Calculated properties

MgIrGe [P4/nmm], (100) surface plane, 6.1 Å thin film by PBEsol => surface energy 1.41 J/m2